Ti4AgAl3 (space group Pmmm) was studied in rev-vdW-DF2, where its mean atomic volume equals 16 Å³/atom.